At the DD-r2SCAN level, the point defect C_{O} in beta-Ga2O3 (on the O site with 3 Ga neighbours at a mean 1.87 Å, net spin 0 μB at charge +2 and 1 μB at charge +1, in a metastable form at charge +2) (remark: one charge is never the lowest (negative U); a lower electronic state was found) shows a mass-weighted lattice relaxation ΔQ between the +2 and +1 charge states of 3.28 amu^½ Å and a maximum ionic displacement between the +2 and +1 charge states of 0.24 angstrom.

At the DD-r2SCAN level, the V_{C}–Cl_{C} complex in 4H-SiC (on the hexagonal site of C and the hexagonal site of C, net spin 1 μB at charge 0 and 0 μB at charge -1) shows a mass-weighted lattice relaxation ΔQ between the 0 and -1 charge states of 1.03 amu^½ Å and a maximum ionic displacement between the 0 and -1 charge states of 0.13 angstrom.

At the DFT (r2SCAN) level, the point defect Rh_{Si} in zinc-blende SiGe (an ordered alloy, net spin 1 μB at charge 0 and 0 μB at charge -1) (remark: the same atoms are lower as another defect) shows a mass-weighted lattice relaxation ΔQ between the 0 and -1 charge states of 3.05 amu^½ Å and a maximum ionic displacement between the 0 and -1 charge states of 0.16 angstrom.

According to hybrid DFT (HSE06), a vanadium atom occupying a hafnium lattice site in monoclinic HfO2 (net spin 1 μB at charge +2 and 0 μB at charge +1) (remark: the same atoms are lower as another defect) has a mass-weighted lattice relaxation ΔQ between the +2 and +1 charge states of 3.10 amu^½ Å and a maximum ionic displacement between the +2 and +1 charge states of 0.21 angstrom.

At the DFT (r2SCAN) level, the point defect Mo_{Zr} in monoclinic ZrO2 [P21/c, monoclinic] (net spin 0 μB at charge +2 and 1 μB at charge +1) shows a mass-weighted lattice relaxation ΔQ between the +2 and +1 charge states of 1.43 amu^½ Å and a maximum ionic displacement between the +2 and +1 charge states of 0.13 angstrom.

According to hybrid DFT (HSE06), hydrogen interstitial near the heterointerface of an amorphous Al2O3 film on amorphous SiO2 (5.1 Å into the amorphous SiO2 from interface 1, bonded to 1 O at charge +1, bonded to 1 Si at charge -1) (remark: one site in one model; a metastable level; its depth differs with its charge; this method missed its lab check; includes rebonding) has a 1D configuration coordinate offset ΔQ, charge states 0/-1 of 11.7 amu^½ Å.

According to DFT (r2SCAN), the V_{In}–Li_{Zn} complex in monoclinic ZnGaInO4 [P2/m, monoclinic] (with its cations ordered, on the In site with 6 O neighbours at a mean 2.19 Å, net spin 1 μB at charge -1 and 2 μB at charge -2, in a metastable form at charge -1) (remark: may be a broken-symmetry spin state; one charge is never the lowest (negative U)) has a mass-weighted lattice relaxation ΔQ between the -1 and -2 charge states of 0.78 amu^½ Å and a maximum ionic displacement between the -1 and -2 charge states of 0.05 angstrom.

According to HISS, the H_{i}–Fe_{i} complex in diamond cubic Si [Fd-3m, cubic] (net spin 3 μB at charge +2 and 2 μB at charge +1, in a metastable form at charge +2) has a mass-weighted lattice relaxation ΔQ between the +2 and +1 charge states of 2.99 amu^½ Å and a maximum ionic displacement between the +2 and +1 charge states of 0.45 angstrom.

At the hybrid DFT (HSE06) level, Ru on Ge's site in diamond-cubic Ge [Fd-3m] (net spin 0 μB at charge 0 and 1 μB at charge -1) shows a mass-weighted lattice relaxation ΔQ between the 0 and -1 charge states of 2.74 amu^½ Å and a maximum ionic displacement between the 0 and -1 charge states of 0.12 angstrom.

At the hybrid DFT (HSE06) level, hydrogen interstitial near the heterointerface of an amorphous Al2O3 film on amorphous InGa3Zn2O8 (3.0 Å into the amorphous InGa3Zn2O8 from interface 2, bonded to 1 O at charge +1, bonded to 1 Ga + 1 In at charge -1) (remark: one site in one model; one charge is only metastable; its depth differs with its charge; this method missed its lab check; includes rebonding) shows a 1D configuration coordinate offset ΔQ, charge states +1/0 of 16.6 amu^½ Å.

At the HSE06+D3(BJ) level, an O vacancy near the interface of amorphous HfO2 on monolayer WSe2 (2.0 Å into the amorphous HfO2 from interface 2, at a site bonded to 3 Hf) (remark: one site in one model; the defect moves or rebonds away from this site; a lower structure may be missing; this method missed its lab check; includes rebonding) shows a 1D configuration coordinate offset ΔQ, charge states +2/0 of 7.7 amu^½ Å.

At the hybrid DFT (HSE06) level, the point defect Ga_{Hf} in monoclinic ZrHfO4 [Pc, monoclinic] (net spin 2 μB at charge +1 and 1 μB at charge 0, in a metastable form at charge +1) (remark: the same atoms are lower as another defect) shows a mass-weighted lattice relaxation ΔQ between the +1 and 0 charge states of 3.16 amu^½ Å and a maximum ionic displacement between the +1 and 0 charge states of 0.16 angstrom.

At the hybrid DFT (HSE06) level, the point defect Mn_{Si} in β-Si3N4 (net spin 2 μB at charge +1 and 3 μB at charge 0) shows a mass-weighted lattice relaxation ΔQ between the +1 and 0 charge states of 1.11 amu^½ Å and a maximum ionic displacement between the +1 and 0 charge states of 0.11 angstrom.

At the hybrid DFT (HSE06) level, V_O near the interfaces of SiO2 on the two polar faces of 4H-SiC (3.1 Å into the amorphous SiO2 from interface 1, the Si face, (0001), of 4H-SiC against SiO2, at a site bonded to 2 Si) (remark: one site in one model; a metastable level; this method missed its lab check; includes rebonding) shows a 1D configuration coordinate offset ΔQ, charge states +1/0 of 11.3 amu^½ Å.

At the DFT (r2SCAN) level, Ga on P's site in zinc-blende InP [F-43m] (net spin 2 μB at charge +2 and 3 μB at charge +1) (remark: one charge is never the lowest (negative U); the same atoms are lower as another defect; the spin is unsure; one charge would lose its carrier to a band) shows a mass-weighted lattice relaxation ΔQ between the +2 and +1 charge states of 2.33 amu^½ Å and a maximum ionic displacement between the +2 and +1 charge states of 0.11 angstrom.

According to hybrid DFT (HSE06), the point defect Ir_{Al} in corundum (Al2O3) (net spin 1 μB at charge -1 and 2 μB at charge -2) (remark: one charge is never the lowest (negative U); the spin is unsure) has a mass-weighted lattice relaxation ΔQ between the -1 and -2 charge states of 2.95 amu^½ Å and a maximum ionic displacement between the -1 and -2 charge states of 0.17 angstrom.

At the DD-r2SCAN level, the H_{i}–V_{Ga} complex in hexagonal GaN (net spin 2 μB at charge 0 and 1 μB at charge -1) (remark: the spin is unsure) shows a mass-weighted lattice relaxation ΔQ between the 0 and -1 charge states of 1.83 amu^½ Å and a maximum ionic displacement between the 0 and -1 charge states of 0.15 angstrom.

At the hybrid DFT (HSE06) level, the point defect F_{O} in α-quartz SiO2 (net spin 1 μB at charge 0 and 0 μB at charge -1, in a metastable form at charge -1) (remark: one charge is never the lowest (negative U)) shows a mass-weighted lattice relaxation ΔQ between the 0 and -1 charge states of 2.81 amu^½ Å and a maximum ionic displacement between the 0 and -1 charge states of 0.29 angstrom.

At the HISS level, the point defect V_{O} in hexagonal La2O3 (on the O site with 4 La neighbours at a mean 2.39 Å, net spin 1 μB at charge -1 and 2 μB at charge -2, in a metastable form at charge -1) (remark: one charge is never the lowest (negative U); the spin is unsure) shows a mass-weighted lattice relaxation ΔQ between the -1 and -2 charge states of 2.77 amu^½ Å and a maximum ionic displacement between the -1 and -2 charge states of 0.18 angstrom.

At the DD-r2SCAN level, interstitial N in wurtzite ZnO [P63mc] (net spin 2 μB at charge +1 and 1 μB at charge 0) shows a mass-weighted lattice relaxation ΔQ between the +1 and 0 charge states of 2.60 amu^½ Å and a maximum ionic displacement between the +1 and 0 charge states of 0.15 angstrom.

According to DFT (r2SCAN), S on O's site in bixbyite In2O3 [Ia-3] (net spin 1 μB at charge +1 and 0 μB at charge 0) (remark: one charge is never the lowest (negative U)) has a mass-weighted lattice relaxation ΔQ between the +1 and 0 charge states of 2.90 amu^½ Å and a maximum ionic displacement between the +1 and 0 charge states of 0.25 angstrom.

At the DFT (r2SCAN) level, Y on Al's site next to a vacancy of Al in wurtzite AlN [P63mc] (net spin 1 μB at charge -2 and 0 μB at charge -3, in a metastable form at charge -3) shows a mass-weighted lattice relaxation ΔQ between the -2 and -3 charge states of 2.06 amu^½ Å and a maximum ionic displacement between the -2 and -3 charge states of 0.30 angstrom.

According to HSE06+D3(BJ), a •O=Hf2 center near the interface of a-HfO2 with single-layer MoS2 (1.2 Å into the amorphous HfO2 from interface 1) (remark: one site in one model; a metastable level; the glass itself may hold the carrier; this method missed its lab check; includes rebonding) has a 1D configuration coordinate offset ΔQ, charge states +1/0 of 9.7 amu^½ Å.

At the DFT (r2SCAN) level, the point defect Hg_{C} in cubic diamond (C) (net spin 1 μB at charge -1 and 0 μB at charge -2) shows a mass-weighted lattice relaxation ΔQ between the -1 and -2 charge states of 0.84 amu^½ Å and a maximum ionic displacement between the -1 and -2 charge states of 0.05 angstrom.

According to hybrid DFT (HSE06), oxygen vacancy near the a-Al2O3/a-In3GaZn2O8 interface (5.2 Å into the amorphous Al2O3 from interface 2, at a site bonded to 3 Al) (remark: one site in one model; one charge is only metastable; the defect moves or rebonds away from this site; a lower structure may be missing; this method missed its lab check; includes rebonding) has a 1D configuration coordinate offset ΔQ, charge states +2/0 of 13.0 amu^½ Å.

According to hybrid DFT (HSE06), hydrogen interstitial near the heterointerface of an amorphous Al2O3 film on amorphous InGaZnO4 (1.7 Å into the amorphous InGaZnO4 from interface 1, bonded to 1 O at charge +1, bonded to 1 Ga + 1 In at charge -1) (remark: one site in one model; one charge is only metastable; its depth differs with its charge; this method missed its lab check; includes rebonding) has a 1D configuration coordinate offset ΔQ, charge states +1/-1 of 12.9 amu^½ Å.

According to hybrid DFT (HSE06), the point defect Mn_{Ga} in zinc-blende GaAs [F-43m, cubic] (net spin 4 μB at charge 0 and 5 μB at charge -1) (remark: depends on the cell's size) has a mass-weighted lattice relaxation ΔQ between the 0 and -1 charge states of 1.06 amu^½ Å and a maximum ionic displacement between the 0 and -1 charge states of 0.04 angstrom.

According to DD-r2SCAN, W on Sn's site in rutile SnO2 [P42/mnm] (net spin 0 μB at charge +2 and 1 μB at charge +1) has a mass-weighted lattice relaxation ΔQ between the +2 and +1 charge states of 1.93 amu^½ Å and a maximum ionic displacement between the +2 and +1 charge states of 0.10 angstrom.

At the hybrid DFT (HSE06) level, oxygen vacancy near the a-SiO2/a-InGaZnO4 interface (1.6 Å into the amorphous SiO2 from interface 1, at a site bonded to 2 Si + 1 Zn) (remark: one site in one model; one charge is only metastable; a nearby site is lower; a lower state of another sort isn't counted; this method missed its lab check; includes rebonding) shows a 1D configuration coordinate offset ΔQ, charge states +2/+1 of 26.0 amu^½ Å.

According to hybrid DFT (HSE06), an O vacancy near the interface of orthorhombic Hf0.5Zr0.5O2(100) on amorphous SiO2 (1.8 Å into the orthorhombic Hf0.5Zr0.5O2 from interface 1, at a site bonded to 2 Hf + 1 Zr) (remark: one site in one model; the defect moves or rebonds away from this site; this method missed its lab check; includes rebonding) has a 1D configuration coordinate offset ΔQ, charge states +2/0 of 17.0 amu^½ Å.